Relaxed structures from a DFT study of P substituting for Si at the coincidence interface of C54 TiSi2(001) with Ti-terminated TiN(111)

They can include metastable forms and reference structures, such as a clean host or a free molecule. Learned potentials proposed many of the starting structures, and made any amorphous part.

A slab (N57PSi83Ti118, net moment 9.8 μB), relaxed in r2SCAN with the first 59 atoms held:
259
Lattice="11.873 4.1324 0 2.3153 12.3972 0 0 0 33.44" pbc="T T F"
N 5.993 2.881 12.629
N 10.833 10.036 12.637
N 9.554 12.662 12.638
N 11.152 15.067 12.637
N 1.489 0.721 12.671
N 3.136 3.07 12.661
N 10.489 5.062 12.72
N 7.623 5.269 12.656
N 4.684 5.479 12.679
N 1.853 5.725 12.714
N 12.097 7.457 12.729
N 9.222 7.666 12.7
N 6.315 7.886 12.724
N 3.45 8.088 12.681
N 7.937 10.29 12.687
N 5.061 10.464 12.736
N 2.166 10.709 12.698
N 12.441 12.46 12.67
N 6.671 12.865 12.661
Ti 6.109 4.567 13.722
Ti 10.93 11.698 13.731
Ti 4.564 2.109 13.843
Ti 7.717 6.919 13.849
Ti 9.324 9.356 13.83
Ti 5.141 12.143 13.834
Ti 1.655 2.391 13.873
Ti 8.968 4.285 13.901
Ti 3.227 4.673 13.916
Ti 4.81 7.104 13.888
Ti 1.941 7.447 13.91
Ti 12.232 9.164 13.885
Ti 3.497 9.743 13.884
Ti 8.077 11.992 13.892
Ti 2.341 12.381 13.874
Ti 12.467 14.15 13.855
Ti 9.672 14.332 13.866
Ti 10.572 6.721 13.986
Ti 6.492 9.552 13.988
Si 6.182 6.657 16.047
Si 10.833 9.557 16.049
Si 13.532 13.508 16.039
Si 8.488 13.602 16.032
Si 1.203 1.204 16.094
Si 3.486 2.709 16.054
Si 8.522 5.519 16.061
Si 8.543 10.79 16.062
Si 3.856 11.013 16.078
Si 10.798 15.091 16.07
Ti 6.071 3.892 16.218
Si 3.765 5.577 16.19
Si 1.316 6.602 16.196
Ti 10.915 12.4 16.217
Ti 1.279 3.96 16.28
Ti 10.782 3.991 16.3
Ti 3.899 8.213 16.301
Ti 8.494 8.15 16.286
Ti 6.212 12.269 16.264
Si 6.184 9.599 16.443
Si 10.831 6.714 16.457
Ti 4.488 2.155 6.504
Ti 1.608 2.373 6.511
Ti 8.991 4.333 6.507
Ti 6.106 4.551 6.503
Ti 3.222 4.767 6.507
Ti 10.603 6.722 6.513
Ti 7.722 6.941 6.51
Ti 4.84 7.161 6.513
Ti 1.958 7.377 6.51
Ti 12.215 9.114 6.511
Ti 9.335 9.328 6.511
Ti 6.455 9.548 6.515
Ti 3.575 9.77 6.515
Ti 10.95 11.723 6.503
Ti 8.069 11.939 6.505
Ti 5.189 12.158 6.512
Ti 2.312 12.38 6.511
Ti 12.569 14.12 6.505
Ti 9.687 14.336 6.499
N 2.988 1.429 7.669
N 7.487 3.607 7.662
N 4.602 3.824 7.663
N 1.723 4.041 7.671
N 11.983 5.781 7.675
N 9.105 5.998 7.674
N 6.219 6.217 7.67
N 3.337 6.436 7.67
N 10.717 8.386 7.674
N 7.835 8.604 7.674
N 4.955 8.823 7.676
N 2.077 9.044 7.673
N 12.332 10.782 7.669
N 9.449 10.995 7.667
N 6.569 11.213 7.671
N 3.691 11.435 7.677
N 11.066 13.393 7.662
N 8.183 13.608 7.662
N 12.685 15.787 7.67
Ti 1.488 0.704 8.904
Ti 5.984 2.88 8.884
Ti 3.102 3.097 8.897
Ti 10.485 5.057 8.91
Ti 7.602 5.276 8.893
Ti 4.717 5.49 8.893
Ti 1.841 5.707 8.904
Ti 12.099 7.447 8.909
Ti 9.216 7.665 8.908
Ti 6.334 7.882 8.91
Ti 3.455 8.1 8.91
Ti 10.832 10.054 8.895
Ti 7.947 10.27 8.903
Ti 5.069 10.488 8.909
Ti 2.19 10.711 8.903
Ti 12.447 12.45 8.89
Ti 9.565 12.665 8.885
Ti 6.682 12.879 8.895
Ti 11.183 15.062 8.893
N 4.486 2.151 10.164
N 1.604 2.374 10.188
N 8.989 4.336 10.173
N 6.1 4.553 10.16
N 3.214 4.766 10.177
N 10.604 6.72 10.19
N 7.723 6.94 10.186
N 4.831 7.16 10.185
N 1.955 7.378 10.178
N 12.216 9.111 10.184
N 9.33 9.321 10.183
N 6.448 9.542 10.194
N 3.571 9.765 10.191
N 10.947 11.72 10.165
N 8.058 11.936 10.171
N 5.184 12.152 10.183
N 12.565 14.125 10.173
N 9.678 14.332 10.156
N 14.18 16.515 10.19
Ti 7.493 3.609 11.425
Ti 4.593 3.827 11.432
Ti 6.208 6.224 11.443
Ti 12.336 10.777 11.444
Ti 9.438 10.984 11.431
Ti 11.062 13.397 11.428
Ti 8.186 13.605 11.437
Ti 2.983 1.427 11.451
Ti 1.724 4.044 11.482
Ti 11.985 5.788 11.489
Ti 9.107 5.997 11.475
Ti 3.337 6.426 11.472
Ti 10.722 8.378 11.472
Ti 7.82 8.6 11.484
Ti 4.952 8.828 11.498
Ti 2.057 9.044 11.458
Ti 6.563 11.204 11.478
Ti 3.681 11.436 11.461
Ti 12.684 15.79 11.474
Ti 4.927 1.942 18.236
Ti 12.066 14.342 18.235
Si 7.366 3.345 18.292
Si 2.59 3.355 18.342
Si 4.876 4.691 18.308
Ti 7.313 6.076 18.313
Si 2.538 8.797 18.347
Ti 9.695 10.21 18.307
Si 2.578 11.584 18.335
Si 12.122 11.603 18.309
Si 9.618 12.95 18.285
Si 4.853 12.957 18.311
Si 9.636 4.716 18.38
Ti 2.56 6.076 18.395
Ti 12.089 6.051 18.427
Si 4.996 7.463 18.406
Si 9.683 7.472 18.424
Si 7.317 8.817 18.422
Si 12.011 8.814 18.393
Ti 4.903 10.23 18.414
Si 7.356 11.56 18.359
Si 4.98 3.325 20.435
Si 9.724 11.622 20.447
Si 7.235 12.96 20.441
Si 12.006 12.967 20.442
Ti 9.655 14.338 20.437
Si 0.165 0.517 20.523
Ti 2.57 1.941 20.485
Si 2.535 4.679 20.509
Si 7.27 4.665 20.453
Ti 4.93 6.057 20.495
Ti 9.696 6.063 20.514
Si 7.33 7.445 20.498
Si 2.6 7.468 20.514
Si 12.097 7.478 20.507
Si 4.895 8.809 20.519
Si 9.664 8.843 20.493
Ti 2.551 10.2 20.507
Ti 7.297 10.223 20.517
Ti 12.067 10.231 20.489
Si 4.958 11.626 20.523
Si 12.072 15.714 20.453
Si 1.354 2.631 22.622
Si 6.113 2.613 22.554
Ti 3.784 4.012 22.625
Ti 8.508 4.004 22.582
Si 1.417 5.403 22.625
Si 6.166 5.418 22.602
Si 10.925 5.391 22.64
Si 8.48 6.754 22.594
Ti 10.869 8.142 22.61
Ti 6.131 8.154 22.628
Si 8.524 9.529 22.591
Si 10.829 10.903 22.59
Ti 3.712 12.267 22.643
Ti 8.47 12.271 22.574
Ti 13.228 12.283 22.609
Si 6.118 13.638 22.611
Si 10.885 13.668 22.579
Si 13.179 15.027 22.626
Si 3.719 6.759 22.658
Si 3.77 9.509 22.668
Si 6.052 10.872 22.662
Si 1.359 1.291 24.743
Si 3.716 2.591 24.734
Ti 6.138 3.972 24.696
Si 8.476 5.425 24.704
Si 6.109 6.727 24.719
Si 1.379 6.752 24.75
Ti 8.505 8.151 24.705
Si 10.907 9.541 24.714
Si 8.498 10.88 24.692
Si 8.474 13.661 24.694
Si 10.766 15.027 24.715
Ti 1.383 4.013 24.793
Ti 10.86 4.015 24.824
Si 3.84 5.387 24.806
Si 10.809 6.778 24.755
Si 6.191 9.488 24.843
Si 3.704 10.882 24.783
Ti 6.075 12.273 24.82
Ti 10.873 12.282 24.76
Si 13.251 13.65 24.751
Ti 3.754 8.134 24.884
Ti 4.909 1.823 26.849
Si 9.441 4.776 26.845
Ti 7.233 6.083 26.843
Si 11.899 8.849 26.841
Ti 9.725 10.252 26.848
Si 7.442 11.377 26.812
Si 9.508 12.988 26.797
Ti 11.95 14.368 26.816
Si 7.296 3.259 26.887
Si 2.807 3.374 26.89
Ti 2.62 6.071 26.868
Ti 11.983 6.103 26.864
Si 9.67 7.516 26.882
Ti 4.947 10.213 26.888
Si 12.156 11.498 26.871
Si 2.673 11.574 26.897
Si 4.69 13.15 26.879
Si 7.442 8.745 26.997
Si 2.25 8.975 27.003
Si 5.125 4.456 27.062
P 4.151 7.939 27.458

A slab (N57PSi83Ti118, net moment 9.9 μB), relaxed in r2SCAN with the first 59 atoms held:
259
Lattice="11.873 4.1324 0 2.3153 12.3972 0 0 0 33.44" pbc="T T F"
N 5.993 2.881 12.629
N 10.833 10.036 12.637
N 9.554 12.662 12.638
N 11.152 15.067 12.637
N 1.489 0.721 12.671
N 3.136 3.07 12.661
N 10.489 5.062 12.72
N 7.623 5.269 12.656
N 4.684 5.479 12.679
N 1.853 5.725 12.714
N 12.097 7.457 12.729
N 9.222 7.666 12.7
N 6.315 7.886 12.724
N 3.45 8.088 12.681
N 7.937 10.29 12.687
N 5.061 10.464 12.736
N 2.166 10.709 12.698
N 12.441 12.46 12.67
N 6.671 12.865 12.661
Ti 6.109 4.567 13.722
Ti 10.93 11.698 13.731
Ti 4.564 2.109 13.843
Ti 7.717 6.919 13.849
Ti 9.324 9.356 13.83
Ti 5.141 12.143 13.834
Ti 1.655 2.391 13.873
Ti 8.968 4.285 13.901
Ti 3.227 4.673 13.916
Ti 4.81 7.104 13.888
Ti 1.941 7.447 13.91
Ti 12.232 9.164 13.885
Ti 3.497 9.743 13.884
Ti 8.077 11.992 13.892
Ti 2.341 12.381 13.874
Ti 12.467 14.15 13.855
Ti 9.672 14.332 13.866
Ti 10.572 6.721 13.986
Ti 6.492 9.552 13.988
Si 6.182 6.657 16.047
Si 10.833 9.557 16.049
Si 13.532 13.508 16.039
Si 8.488 13.602 16.032
Si 1.203 1.204 16.094
Si 3.486 2.709 16.054
Si 8.522 5.519 16.061
Si 8.543 10.79 16.062
Si 3.856 11.013 16.078
Si 10.798 15.091 16.07
Ti 6.071 3.892 16.218
Si 3.765 5.577 16.19
Si 1.316 6.602 16.196
Ti 10.915 12.4 16.217
Ti 1.279 3.96 16.28
Ti 10.782 3.991 16.3
Ti 3.899 8.213 16.301
Ti 8.494 8.15 16.286
Ti 6.212 12.269 16.264
Si 6.184 9.599 16.443
Si 10.831 6.714 16.457
Ti 4.488 2.155 6.504
Ti 1.608 2.373 6.511
Ti 8.991 4.333 6.507
Ti 6.106 4.551 6.503
Ti 3.222 4.767 6.507
Ti 10.603 6.722 6.513
Ti 7.722 6.941 6.51
Ti 4.84 7.161 6.512
Ti 1.958 7.377 6.51
Ti 12.215 9.114 6.511
Ti 9.335 9.328 6.511
Ti 6.455 9.548 6.514
Ti 3.575 9.77 6.515
Ti 10.95 11.723 6.502
Ti 8.069 11.939 6.505
Ti 5.189 12.158 6.512
Ti 2.312 12.38 6.511
Ti 12.569 14.12 6.505
Ti 9.687 14.336 6.499
N 2.988 1.429 7.669
N 7.487 3.607 7.662
N 4.602 3.824 7.663
N 1.723 4.041 7.671
N 11.983 5.781 7.675
N 9.105 5.998 7.674
N 6.219 6.217 7.67
N 3.337 6.436 7.67
N 10.717 8.386 7.674
N 7.835 8.604 7.674
N 4.955 8.823 7.676
N 2.077 9.044 7.672
N 12.332 10.782 7.669
N 9.449 10.995 7.667
N 6.569 11.213 7.671
N 3.691 11.435 7.677
N 11.066 13.393 7.661
N 8.183 13.608 7.662
N 12.685 15.787 7.67
Ti 1.488 0.704 8.904
Ti 5.984 2.88 8.884
Ti 3.102 3.097 8.897
Ti 10.485 5.057 8.91
Ti 7.602 5.276 8.893
Ti 4.717 5.49 8.892
Ti 1.841 5.707 8.904
Ti 12.099 7.447 8.909
Ti 9.216 7.665 8.908
Ti 6.334 7.882 8.91
Ti 3.455 8.1 8.91
Ti 10.832 10.054 8.895
Ti 7.947 10.27 8.903
Ti 5.069 10.488 8.909
Ti 2.19 10.711 8.903
Ti 12.447 12.45 8.89
Ti 9.564 12.664 8.885
Ti 6.682 12.879 8.895
Ti 11.183 15.062 8.893
N 4.486 2.15 10.164
N 1.604 2.374 10.188
N 8.989 4.336 10.173
N 6.1 4.553 10.16
N 3.214 4.766 10.177
N 10.604 6.72 10.19
N 7.723 6.94 10.186
N 4.831 7.161 10.185
N 1.955 7.378 10.178
N 12.216 9.111 10.184
N 9.33 9.321 10.183
N 6.448 9.542 10.194
N 3.571 9.765 10.191
N 10.947 11.72 10.165
N 8.058 11.936 10.171
N 5.184 12.153 10.183
N 12.565 14.125 10.173
N 9.678 14.332 10.156
N 14.18 16.515 10.19
Ti 7.493 3.609 11.426
Ti 4.593 3.826 11.432
Ti 6.208 6.224 11.443
Ti 12.337 10.778 11.444
Ti 9.438 10.984 11.431
Ti 11.062 13.396 11.428
Ti 8.186 13.605 11.437
Ti 2.983 1.427 11.451
Ti 1.724 4.044 11.482
Ti 11.985 5.787 11.489
Ti 9.107 5.996 11.475
Ti 3.337 6.426 11.472
Ti 10.722 8.378 11.473
Ti 7.82 8.6 11.484
Ti 4.952 8.828 11.498
Ti 2.057 9.044 11.457
Ti 6.563 11.204 11.478
Ti 3.681 11.436 11.461
Ti 12.684 15.79 11.473
Ti 4.932 1.941 18.235
Ti 12.07 14.345 18.238
Si 7.37 3.345 18.294
Si 2.592 3.354 18.337
Si 4.872 4.686 18.309
Ti 7.312 6.073 18.32
Si 2.54 8.796 18.338
Ti 9.692 10.207 18.313
Si 2.579 11.589 18.326
Si 12.117 11.602 18.307
Si 4.857 12.964 18.302
Si 9.623 12.95 18.288
Si 9.638 4.721 18.389
Ti 2.556 6.072 18.387
Ti 12.092 6.054 18.428
Si 4.992 7.455 18.403
Si 9.685 7.467 18.432
Si 7.313 8.808 18.42
Si 12.008 8.811 18.394
Ti 4.902 10.229 18.407
Si 7.355 11.557 18.357
Si 4.993 3.321 20.438
Si 7.245 12.96 20.438
Si 12.004 12.967 20.435
Ti 9.651 14.347 20.444
Si 0.165 0.519 20.522
Ti 2.568 1.946 20.478
Si 2.529 4.681 20.499
Si 7.275 4.663 20.474
Ti 4.941 6.048 20.497
Ti 9.692 6.065 20.539
Si 7.341 7.444 20.513
Si 2.587 7.47 20.489
Si 12.095 7.475 20.521
Si 4.911 8.806 20.5
Si 9.658 8.837 20.512
Ti 2.545 10.207 20.482
Ti 7.313 10.213 20.507
Ti 12.065 10.226 20.486
Si 4.957 11.632 20.497
Si 9.723 11.624 20.453
Si 12.07 15.721 20.462
Si 1.356 2.621 22.645
Si 6.119 2.634 22.608
Ti 3.767 4.004 22.6
Ti 8.527 4.015 22.608
Si 1.398 5.384 22.637
Si 6.177 5.39 22.636
Si 10.946 5.382 22.65
Si 3.705 6.748 22.583
Si 8.466 6.753 22.637
Ti 6.115 8.133 22.631
Ti 10.871 8.135 22.632
Si 3.76 9.526 22.595
Si 8.526 9.53 22.638
Si 6.07 10.883 22.594
Si 10.824 10.887 22.578
Ti 3.739 12.279 22.634
Ti 8.475 12.287 22.588
Ti 13.224 12.282 22.597
Si 6.136 13.672 22.573
Si 10.887 13.68 22.56
Si 13.193 15.031 22.634
Si 3.78 2.61 24.717
Si 3.707 5.415 24.717
Si 1.276 6.779 24.743
Ti 3.719 8.131 24.707
Si 10.817 9.56 24.738
Si 3.753 10.839 24.745
Si 8.412 10.93 24.733
Ti 6.118 12.286 24.711
Ti 10.851 12.289 24.694
Si 8.546 13.662 24.743
Si 10.878 15.003 24.72
Si 1.479 1.24 24.775
Ti 1.353 4.008 24.847
Ti 6.136 4.012 24.823
Ti 10.936 4.008 24.85
Si 8.509 5.4 24.761
Si 6 6.732 24.762
Si 10.873 6.742 24.762
Ti 8.486 8.127 24.809
Si 6.166 9.541 24.751
Si 13.299 13.649 24.752
Ti 5.08 2.064 26.845
Ti 2.411 6.032 26.846
Ti 12.148 6.05 26.846
Ti 7.241 6.161 26.845
P 7.245 8.719 26.848
Si 2.783 3.225 26.858
Si 7.549 3.172 26.868
Si 9.491 4.776 26.914
Si 4.733 4.875 26.859
Si 9.901 7.342 26.93
Si 2.591 8.786 26.915
Si 11.801 8.996 26.905
Ti 9.467 10.141 26.851
Ti 5.045 10.156 26.906
Si 2.783 11.502 26.871
Si 11.935 11.625 26.912
Si 4.991 12.927 26.946
Si 9.708 12.851 26.927
Ti 12.117 14.329 26.869
Si 4.705 7.486 26.975
Si 7.247 11.862 26.977

A slab (N57PSi83Ti118, net moment 9.8 μB), relaxed in r2SCAN with the first 59 atoms held:
259
Lattice="11.873 4.1324 0 2.3153 12.3972 0 0 0 33.44" pbc="T T F"
N 5.993 2.881 12.629
N 10.833 10.036 12.637
N 9.554 12.662 12.638
N 11.152 15.067 12.637
N 1.489 0.721 12.671
N 3.136 3.07 12.661
N 10.489 5.062 12.72
N 7.623 5.269 12.656
N 4.684 5.479 12.679
N 1.853 5.725 12.714
N 12.097 7.457 12.729
N 9.222 7.666 12.7
N 6.315 7.886 12.724
N 3.45 8.088 12.681
N 7.937 10.29 12.687
N 5.061 10.464 12.736
N 2.166 10.709 12.698
N 12.441 12.46 12.67
N 6.671 12.865 12.661
Ti 6.109 4.567 13.722
Ti 10.93 11.698 13.731
Ti 4.564 2.109 13.843
Ti 7.717 6.919 13.849
Ti 9.324 9.356 13.83
Ti 5.141 12.143 13.834
Ti 1.655 2.391 13.873
Ti 8.968 4.285 13.901
Ti 3.227 4.673 13.916
Ti 4.81 7.104 13.888
Ti 1.941 7.447 13.91
Ti 12.232 9.164 13.885
Ti 3.497 9.743 13.884
Ti 8.077 11.992 13.892
Ti 2.341 12.381 13.874
Ti 12.467 14.15 13.855
Ti 9.672 14.332 13.866
Ti 10.572 6.721 13.986
Ti 6.492 9.552 13.988
Si 6.182 6.657 16.047
Si 10.833 9.557 16.049
Si 13.532 13.508 16.039
Si 8.488 13.602 16.032
Si 1.203 1.204 16.094
Si 3.486 2.709 16.054
Si 8.522 5.519 16.061
Si 8.543 10.79 16.062
Si 3.856 11.013 16.078
Si 10.798 15.091 16.07
Ti 6.071 3.892 16.218
Si 3.765 5.577 16.19
Si 1.316 6.602 16.196
Ti 10.915 12.4 16.217
Ti 1.279 3.96 16.28
Ti 10.782 3.991 16.3
Ti 3.899 8.213 16.301
Ti 8.494 8.15 16.286
Ti 6.212 12.269 16.264
Si 6.184 9.599 16.443
Si 10.831 6.714 16.457
Ti 4.488 2.155 6.504
Ti 1.608 2.373 6.51
Ti 8.991 4.333 6.507
Ti 6.106 4.551 6.503
Ti 3.222 4.767 6.507
Ti 10.603 6.722 6.513
Ti 7.722 6.941 6.51
Ti 4.84 7.161 6.512
Ti 1.958 7.377 6.51
Ti 12.215 9.114 6.511
Ti 9.335 9.328 6.511
Ti 6.455 9.549 6.514
Ti 3.575 9.77 6.515
Ti 10.95 11.723 6.502
Ti 8.069 11.939 6.505
Ti 5.189 12.158 6.512
Ti 2.312 12.38 6.511
Ti 12.569 14.12 6.505
Ti 9.687 14.336 6.499
N 2.988 1.429 7.669
N 7.487 3.607 7.662
N 4.602 3.824 7.662
N 1.723 4.041 7.671
N 11.983 5.781 7.675
N 9.105 5.998 7.674
N 6.219 6.217 7.67
N 3.337 6.436 7.67
N 10.717 8.386 7.674
N 7.835 8.604 7.674
N 4.955 8.823 7.676
N 2.077 9.044 7.672
N 12.332 10.782 7.669
N 9.449 10.995 7.667
N 6.569 11.213 7.671
N 3.691 11.435 7.677
N 11.066 13.393 7.661
N 8.183 13.608 7.662
N 12.685 15.787 7.67
Ti 1.488 0.704 8.904
Ti 5.984 2.88 8.884
Ti 3.102 3.097 8.897
Ti 10.485 5.057 8.91
Ti 7.602 5.276 8.893
Ti 4.717 5.49 8.892
Ti 1.841 5.707 8.904
Ti 12.099 7.447 8.909
Ti 9.216 7.665 8.908
Ti 6.334 7.882 8.91
Ti 3.455 8.1 8.91
Ti 10.832 10.054 8.895
Ti 7.947 10.27 8.903
Ti 5.069 10.488 8.909
Ti 2.19 10.711 8.903
Ti 12.447 12.45 8.89
Ti 9.565 12.665 8.885
Ti 6.682 12.879 8.895
Ti 11.183 15.062 8.893
N 4.486 2.151 10.164
N 1.604 2.374 10.188
N 8.989 4.336 10.173
N 6.1 4.553 10.16
N 3.214 4.766 10.177
N 10.604 6.72 10.19
N 7.723 6.94 10.186
N 4.831 7.161 10.185
N 1.955 7.378 10.178
N 12.216 9.111 10.184
N 9.33 9.321 10.183
N 6.448 9.542 10.194
N 3.571 9.766 10.191
N 10.947 11.72 10.165
N 8.058 11.936 10.171
N 5.184 12.152 10.183
N 12.565 14.125 10.172
N 9.678 14.332 10.156
N 14.18 16.515 10.19
Ti 7.493 3.609 11.425
Ti 4.593 3.827 11.432
Ti 6.208 6.224 11.443
Ti 12.336 10.777 11.444
Ti 9.438 10.984 11.431
Ti 11.062 13.396 11.428
Ti 8.186 13.605 11.437
Ti 2.983 1.427 11.451
Ti 1.724 4.044 11.482
Ti 11.985 5.787 11.489
Ti 9.107 5.997 11.475
Ti 3.337 6.426 11.472
Ti 10.723 8.378 11.472
Ti 7.82 8.6 11.484
Ti 4.952 8.828 11.498
Ti 2.057 9.044 11.457
Ti 6.563 11.204 11.478
Ti 3.681 11.436 11.461
Ti 12.684 15.79 11.474
Ti 4.928 1.939 18.229
Ti 12.067 14.341 18.243
Si 7.366 3.34 18.292
Si 2.594 3.361 18.335
Si 4.876 4.687 18.306
Ti 7.315 6.073 18.319
Si 2.537 8.795 18.339
Ti 9.694 10.208 18.317
Si 2.575 11.588 18.326
Si 12.122 11.603 18.317
Si 9.62 12.945 18.29
Si 4.856 12.961 18.298
Si 9.642 4.722 18.389
Ti 2.561 6.076 18.387
Ti 12.093 6.058 18.427
Si 4.997 7.457 18.399
Si 9.69 7.476 18.434
Si 7.315 8.812 18.421
Si 12.011 8.821 18.403
Ti 4.898 10.228 18.402
Si 7.354 11.553 18.359
Si 4.994 3.317 20.42
Si 7.25 12.96 20.431
Ti 9.661 14.336 20.444
Si 0.159 0.518 20.509
Ti 2.565 1.947 20.464
Si 2.525 4.684 20.497
Si 7.286 4.658 20.465
Ti 4.936 6.054 20.489
Ti 9.691 6.07 20.534
Si 7.345 7.446 20.507
Si 2.59 7.47 20.499
Si 12.091 7.478 20.52
Si 4.904 8.81 20.497
Si 9.655 8.844 20.526
Ti 2.546 10.203 20.483
Ti 7.317 10.212 20.518
Ti 12.061 10.234 20.515
Si 4.95 11.63 20.487
Si 9.733 11.621 20.468
Si 11.995 12.966 20.456
Si 12.064 15.718 20.466
Si 1.369 2.625 22.631
Si 6.124 2.601 22.573
Ti 3.786 4.009 22.585
Ti 8.509 4 22.622
Si 1.414 5.386 22.637
Si 6.177 5.4 22.58
Si 10.939 5.386 22.63
Si 3.709 6.754 22.61
Si 8.48 6.778 22.647
Ti 6.123 8.145 22.612
Ti 10.882 8.15 22.639
Si 3.756 9.514 22.611
Si 6.058 10.885 22.582
Ti 3.725 12.273 22.614
Ti 8.461 12.261 22.586
Ti 13.224 12.277 22.609
Si 6.12 13.662 22.555
Si 10.875 13.662 22.629
Si 13.174 15.011 22.615
Si 8.534 9.544 22.67
Si 10.816 10.911 22.651
Si 3.805 2.583 24.69
Ti 6.141 4.033 24.701
Si 3.827 5.381 24.727
Si 6.125 6.747 24.721
Si 10.916 6.731 24.746
Si 6.097 9.549 24.71
Si 3.689 10.882 24.724
Ti 6.093 12.272 24.688
Si 8.491 13.683 24.674
Si 13.215 13.667 24.747
Si 1.469 1.242 24.75
Ti 1.422 4.001 24.83
Ti 10.896 4.005 24.791
Si 8.565 5.419 24.75
Si 1.345 6.767 24.753
Ti 3.723 8.134 24.785
Ti 8.517 8.147 24.834
Si 10.89 9.537 24.775
Si 8.406 10.935 24.822
Si 10.756 15.021 24.793
Ti 10.842 12.282 24.873
Ti 5.076 1.923 26.815
Si 2.862 3.224 26.841
Ti 2.637 6.038 26.819
Si 5.091 7.421 26.822
Si 7.145 9.04 26.828
Si 2.693 11.587 26.847
Si 9.494 4.643 26.901
Si 4.985 4.749 26.901
Ti 12.181 6.058 26.861
Ti 7.377 6.194 26.866
Si 9.912 7.274 26.884
Si 2.417 8.934 26.873
Si 11.912 8.851 26.897
Ti 4.862 10.17 26.859
Ti 9.64 10.206 26.875
Si 4.941 12.909 26.878
Ti 11.961 14.343 26.863
Si 12.337 11.444 27.003
Si 7.144 11.668 26.987
Si 7.16 3.573 27.07
P 10.427 12.477 27.443
